First-principles data

| Crystal | Space group | System | Functional | Remark | Result |
|---|---|---|---|---|---|
| amorphous SiO2 with 2.1 OSiMe3 and 2.1 OH per nm² | - | N atom (in C5H9N2, which has no bond to the surface; bonded to 3 C; one of 2 alike) of reacted 1,3-dimethylimidazol-2-ylidene (turned into C5H9N2 (with H from the slab, with no bond to the surface)), coverage 0.69 per nm² | r²SCAN+rVV10 | one small patch, and a learned potential made the glass; the surface is metastable, as it has a lower form; other products may be lower | shortest N-C bond distance 1.33 Å; distance from N to its farthest bonded C neighbor 1.46 Å; height above the topmost non-hydrogen atom of the adsorbate-free surface -1.8 Å |
| single Ni adatom at a type-A step edge (square microfacet) of Al(111) | - | - | r²SCAN+rVV10 | the adatom is metastable, as it's lower once it enters or rearranges the surface | first-neighbour Al distance at the step foot 2.26 Å; absolute value of the Hirshfeld magnetic moment at the step's foot 0.00 Bohr magnetons |
| the reaction CH3* → CH2* + H* on Si-terminated Mo3Si(110) precovered with 7.4 CH3 per nm² | - | 1.35 nm² cell | optB88-vdW//rev-vdW-DF2 | not checked against measurements; the layer rearranges into a lower form than its reference; the layer has a lower arrangement that the search missed | ΔE of reaction with adsorbates at infinite separation 0.48 eV |
| the reaction RuO4(g) + 4/3 SiH4(g) → Ru(s) + 4/3 SiO(g) + 8/3 H2O(g) | - | - | CCSD(T) with measured sublimation enthalpies | - | ΔH_298K for the reaction -6.31 eV |
| a-Ga-Zn-O (cation ratio Ga:Zn = 1:2) | - | Ga atom (neighbours O at 1.82, 1.89 and 1.90 Å; H at 1.56 Å; nearest metal Zn at 2.83 Å; 1.56 Å from the defect) at interstitial H (charge -1; as H on metal; nearest metals Ga at 1.6 Å, Ga at 2.4 Å, Zn at 3.0 Å, Zn at 3.2 Å and Zn at 3.3 Å) | HSE06 on r²SCAN geometries | such values missed their lab check; a learned potential made the glass; usually not the lowest form at this charge; includes a lasting rearrangement of the glass | ⁷¹Ga quadrupolar coupling constant C_Q 25.7 MHz; η_Q 0.70 |
| hydroxylated rutile SnO2(110) with surface densities of 4.7 terminal and 4.7 bridging OH per nm² | - | W atom (in F5W; bonded to 5 F, and to O of the surface) of the adsorbed product of the step O-H* + WF6 → O-WF5* + HF, adsorption density 0.78 nm⁻² | r²SCAN ΔSCF on r²SCAN+rVV10 geometries | its lab check passed, but had no case like this; its calibration, in a metal, may not carry over; the product may have lower forms; less sure, as electrons probably drifted into a level that the hole pulls down; functionals disagree widely; less sure for a transition metal in a compound | E_B(W 4f7/2) (adsorbate-free surface E_vac = 0, calibrated to one experimental line) 42.59 eV |
| Ge-Ge bond of the germanium cluster model GeH(GeH3)2-GeH3 undergoing oxidation by H2O2 plus NH3 in aqueous solution | - | 3 additional explicit water molecules, 1 M preassociated etchant, single-step oxidation | r²SCAN-D4/SMD//B3LYP-D4 | this method missed its lab check; ωB97M-V's barriers for Ge and SiGe are far above those from measured etch rates | Gibbs free energy barrier at 25 °C (largest rise from the reactants or any preceding minimum) 102.4 kJ/mol; log10 of the reaction rate per bond in 1/s from the Eyring equation at 25 °C with the preassociated etchant complex at 1 M -5.1 |
| zinc-blende InP | #216 | Ga replacing P (GaP), charge +3, spin 1/2, about Cs symmetry, nucleus: P with 4 In at 2.54 to 2.56 Å, 7.23 Å from the atom with the most spin, mean of 2 alike | r²SCAN on HSE06 geometries | this charge is never the stable one | integrated spin magnetization in the atom's Voronoi volume 0.019 electrons |
| pristine Cu(100) | - | C atom (in C2H6N; bonded to 3 H and N; one of 2 alike) of reacted Sn(NMe2)4 (split into C6H18N3Sn (on Cu) and C2H6N (on Cu)), adsorption density 0.99 nm⁻² | r²SCAN ΔSCF on r²SCAN+rVV10 geometries | not checked against measurements; other products may be lower | Fermi-referenced carbon 1s binding energy plus the adsorbate-free surface's work function, minus the 1s binding energy of carbon bonded to 3 H and N in gaseous Sn(NMe2)4 -1.57 eV; ΔE_B(C 1s), initial-state part (vs. C bound to 3 H and N in gas-phase Sn(NMe2)4, adsorbate-free surface WF added) 0.70 eV; final-state (screening) part of the C 1s shift (relative to C bonded to 3 H and N in gaseous Sn(NMe2)4, after adding the adsorbate-free surface's work function) -2.27 eV |
| sixfold-coordinated site on ScF3(100) | - | ligand transfer F* + Hacac → acac* + HF, which hands acac to a top Sc atom (originally bonded to 6 F), surface area of 1.62 nm² per cell | r²SCAN+rVV10 | the saddle covers only part of the step | zero-point vibrational energy correction to the barrier from the adsorbed state -0.04 eV; difference in zero-point vibrational energy between the transition state and the separated reactants -0.01 eV |
| bare Ir(111) surface | - | band of the antisymmetric deformation of CH3 bonded to Ir (mixed with the umbrella of CH3 bonded to N; antisymmetric deformation of CH3 bonded to Si; 2 modes per cell) at the reacting site after the step SiMe3* → SiMe2* + Me* (earlier: SiMe3(NMe2) dissociates at its bond to NMe2), in-plane cell area of 1.0 nm² | PBEsol | such values missed their lab check in r2SCAN+rVV10; the product may have lower forms | harmonic vibrational frequency (intensity-weighted average) 1364 cm⁻¹ |
| ZnS (zinc sulfide) | #216 | Li on Zn's site at the S core of the 30° Shockley partial, Burgers vector 1/6⟨112⟩, line along ⟨110⟩, glide plane (111), core structure: glide set, unreconstructed, one defect per 15.2 Å of line | HSE06 on r²SCAN geometries | the same calculation in r2SCAN missed its lab check in Si; the clean core has a lower form, which was corrected for; includes the potential of a charged line, which depends on the cell | defect–dislocation binding energy for q = -1, positive for attraction -0.22 eV |
| the gas-phase protolysis MoO2Cl2 + PH3 → MoO2(PH2)Cl + HCl | - | - | ωB97M-V//ωB97X-D3(BJ) | this method missed its lab check on transition metals' reaction enthalpies | 298 K reaction enthalpy 76.6 kJ/mol; Gibbs free energy of reaction at 100 °C and 1 bar 75.6 kJ/mol; Gibbs free energy of reaction at 200 °C and 1 bar 75.0 kJ/mol; Gibbs free energy of reaction at 300 °C and 1 bar 74.3 kJ/mol; Gibbs free energy of reaction at 400 °C and 1 bar 73.4 kJ/mol |
| HfO2 | Pca21 | C on O's site next to Si on Hf's site, charge +4, at a 4-fold site of O, C1 symmetry, local vibrational mode: the 5th highest of 5 | r²SCAN | may lie within the host's longitudinal optical band | kinetic energy distribution (KED) fraction for the Si atom in the defect 0.03; fractional contribution to the kinetic energy of the mode from one oxygen atom located 1.87 Å from the defect silicon 0.03 |
| β-Ga2O3 | - | Hf-vacancy pair (HfGa–VGa), 4-fold O-coordinated Ga site (mean distance 1.84 Å) and 4-fold O-coordinated Ga site (mean distance 1.84 Å), total magnetic moment 2 μB for q = 0 and 1 μB for q = -1 | HSE06 + one-dimensional multiphonon theory | it has rearranged away from the named sites; one charge is never the lowest (negative U); the carrier changes its orbital on the way; from an extrapolated curve; such values missed their lab check badly, and real capture can be far faster | direct multiphonon-emission cross section for conduction-band electron capture at room temperature, q = 0 4.9e-18 cm²; direct multiphonon-emission cross section for conduction-band electron capture at 150 K, q = 0 2e-18 cm²; direct multiphonon-emission cross section for conduction-band electron capture at 450 K, q = 0 1.1e-17 cm²; electron trapping coefficient at room temperature via direct multiphonon emission, trap charge state 0 prior to capture 1.1e-10 cm³/s; local Arrhenius activation energy of the electron-capture cross-section σ_n at about 300 K, trap charge 0 before capture 0.05 eV |
| a-In-Ga-O (cation ratio In:Ga = 1:2) | - | O atom (bonded to 2 In and 1 Ga at 1.80 to 2.29 Å), melt-quench model no. 6, without defects | LAK on r²SCAN geometries | such values missed their lab check; a learned potential made the glass | ¹⁷O NMR quadrupolar coupling parameter C_Q -4.00 MHz |
| wurtzite CdSe (P63mc) with Cl on 6.25% of the Se sites (1.1×10²¹ cm⁻³) | - | periodic array of neutral dopants, at the undoped r2SCAN+rVV10 lattice, no spin-orbit coupling | TASK on r²SCAN geometries | not checked against measurements | free-electron-to-donor ratio n/N_D 1 |
| Co replacing Si at the (113) twin boundary of C54-type TiSi2 | - | 1.4 solute atoms nm⁻², cell setting with a shortest and c longest | r²SCAN | the solute changed the boundary's structure | min. Co-Si interatomic distance, d_min 2.23 Å; min. Co-Ti interatomic distance, d_min 2.56 Å; Co solute Bader net charge -1.06 e; grain boundary expansion relative to the clean boundary, measured along the boundary normal -0.09 Å |
| Si dangling bond (backed by three O) with As in place of the Si near the interface of SiO2 on Si0.5Ge0.5(001) strained to Si | - | a-SiO2 side of interface 2, d = 3.2 Å | HSE06 | one site in one model | total spin magnetic moment (q = 0) 0.00 Bohr magnetons; nearest-neighbor distance of the As atom, to O, charge state 0 1.759 Å; atomic charge of As in the intrinsic atomic orbital basis, charge state 0 1.35 e |
| HfZrO4 | Pc | Si on Hf's site next to interstitial O, polar orthorhombic phase, Hf and Zr in alternate (001) planes, charge -1, spin 1/2, about C1 symmetry, nucleus: Hf with 7 O at 2.04 to 2.22 Å, 3.42 Å from the atom with the most spin | HSE06 | this charge is never the stable one; the isotropic part lacks core polarization | ¹⁷⁷Hf A-tensor eigenvalue of smallest magnitude -6.89 MHz; principal component of A(¹⁷⁷Hf) with the second-largest magnitude -10.1 MHz; ¹⁷⁷Hf HFC principal value A_ii (greatest in magnitude) -10.8 MHz |
| 4H-SiC | P63mc | Cl on C's site next to vanadium (V, which isn't a vacancy) on Si's site, 4H polytype, charge +3, spin 1/2, on the quasi-cubic site of C and the quasi-cubic site of Si, about Cs symmetry, nucleus: Cl with 3 Si at 2.30 to 2.31 Å and 1 V at 2.47 Å, part of the defect, 2.47 Å from the atom with the most spin | PBEsol on HSE06 geometries | the isotropic part lacks core polarization; in a test radical the isotropic part was over 25% off the all-electron value | a_iso(³⁵Cl) -3.73 MHz; axial part b of the chlorine-35 hyperfine interaction (where A∥ = a + 2b) -0.51 MHz |
| the reaction Cu(P(CH3)3)(acac)* → Cu(acac)* + P(CH3)3* on Al-terminated θ-CuAl2(001) precovered with 16.4 H per nm² | - | 1.83 nm² cell, acac: acetylacetonate | r²SCAN+rVV10//rev-vdW-DF2 | the same calculation in rev-vdW-DF2 missed its lab check on clean surfaces' barriers; the saddle has no imaginary mode on a rigid slab; the surface itself rearranges; the layer rearranges into a higher form than its reference, and a lower one may exist; may include a further rebuilding of the surface; the clean surface's value is doubtful | coverage-induced shift of the transition-state energy from its clean-surface value, both relative to the gas phase 1.36 eV |
| amorphous oxide with a metal composition of In:Ga:Zn = 10:1:1 | - | O atom (bonded to 3 In and 1 Zn; 3.01 Å from the defect) at an O vacancy (charge +2; the missing O was bonded to 2 In and 2 Zn; nearest metals Zn at 2.2 Å, In at 2.3 Å, In at 2.5 Å, Zn at 2.5 Å and In at 3.4 Å) | LAK on r²SCAN geometries | such values missed their lab check; a learned potential made the glass | ¹⁷O NMR quadrupolar coupling parameter C_Q 2.49 MHz |
| Si0.5Ge0.5(100)-(2×1):H with one H per dimer atom | - | C atom (in C4H10AlO; bonded to 3 H and C; one of 2 alike) of the adsorbed product of the step Si-H* + AlMe2(OiPr) → Si-AlMe(OiPr)* + CH4, adsorption density 0.82 nm⁻² | PBEsol ΔSCF on r²SCAN+rVV10 geometries | its lab check passed, but had no case like this; one random arrangement of the alloy; the product may have lower forms | E_B(C 1s) (adsorbate-free surface E_vac = 0, calibrated to one experimental line) 289.28 eV |
| gaseous MgCp(OtBu) | - | name: (tert-butoxo)(cyclopentadienyl)magnesium | ωB97X-D3(BJ) | - | Mg–C interatomic distance (central atom to ligand) 2.302 Å; interatomic distance d(Mg-O) 1.768 Å; θ(Cp-Mg-O) 180 degrees |
| AlAs (aluminum arsenide) | #216 | recoiling As atom, E_PKA = 32.6 eV, one run, T = 0 K, 144 atoms, CN = 4 (Al), initial velocity ≈3° off [110] and 33° off the PKA→bonded neighbor vector, impact parameter b = 0.2 Å to As 4.0 Å ahead | HSE06 on r²SCAN geometries | not checked against measurements | excess potential energy ΔE_pot over the pristine lattice at the trajectory's highest-energy snapshot 24.84 eV |
| gas-phase abstraction Ru(cod)(CO)3 + NH2 → Ru(cyclo[CH2CH2CHCHCH2CHCHCH])(CO)3 + NH3 | - | cod: 1,5-cyclooctadiene | ωB97X-D3(BJ) | - | ΔS_r(T = 298 K, P = 1 bar) 6.8 J/(mol K); ΔZPVE from reactants to products 3.6 kJ/mol |
| the gas-phase protolysis SiH2I2 + HN(CH3)2 → SiHI2N(CH3)2 + H2 | - | - | transition-state theory with Eckart tunneling on ωB97M-V//ωB97X-D3(BJ) | this method missed its lab check on rates | base-10 logarithm of the high-pressure-limit probability of reaction per collision at 100 °C -20.7; base-10 logarithm of the high-pressure-limit probability of reaction per collision at 200 °C -17.7; base-10 logarithm of the high-pressure-limit probability of reaction per collision at 300 °C -15.6; base-10 logarithm of the high-pressure-limit probability of reaction per collision at 400 °C -14.1 |
| cubic BN (F-43m) with Si/(Si+B) = 3.12% (2.7×10²¹ cm⁻³) | - | periodically repeated neutral dopants, lattice constants fixed at the undoped r2SCAN values, no SOC | LAK on r²SCAN geometries | not checked against measurements | free-electron-to-donor ratio n/N_D 1 |
| pristine Pt(111) | - | surface Pt atom (bonded to 9 Pt, and to C of the adsorbate; 0.1 Å above the adsorbate-free surface's top heavy atom; one of 5 alike) beside the adsorbed product of the step W(CO)6 → W(CO)5* + CO*, adsorption density 0.94 nm⁻² | PBEsol ΔSCF on r²SCAN+rVV10 geometries | its lab check passed, but had no case like this; the program warned about the relaxation's electronic state; the product may have lower forms | Pt 4f7/2 binding energy (referenced to the Fermi level, calibrated to one measured line) 71.11 eV; ΔBE(Pt 4f7/2) vs. the substrate peak 0.05 eV |
| diamond (111) face with all top-layer carbon atoms singly terminated by hydrogen | - | band of the antisymmetric C-H stretch of CH3 bonded to N (the higher in wavenumber of 2 such; 3 modes per cell) at the reacting site after the step C-H* + Hf(NMe2)4 → C-Hf(NMe2)3* + HNMe2, in-plane cell area of 0.9 nm² | r²SCAN+rVV10 | the product may have lower forms | harmonic vibrational frequency (intensity-weighted average) 3057 cm⁻¹; band position with Morse anharmonic correction 2928 cm⁻¹; harmonic frequency with H replaced by D 2261 cm⁻¹ |
| amorphous oxide with a metal composition of In:Ga:Zn = 2:1:2 | - | Zn atom (bonded to 4 O; 3.27 Å from the defect) at interstitial H (charge -1; as a hydroxyl; nearest metals Zn at 2.6 Å, In at 2.6 Å, In at 2.9 Å, In at 2.9 Å and In at 3.0 Å) | LAK on r²SCAN geometries | such values missed their lab check; a learned potential made the glass; it may ionize in a larger cell; metals trap two of the electrons, and in HSE06 such forms are almost never as stable as charge +1 | ⁶⁷Zn quadrupolar coupling constant C_Q -21.9 MHz |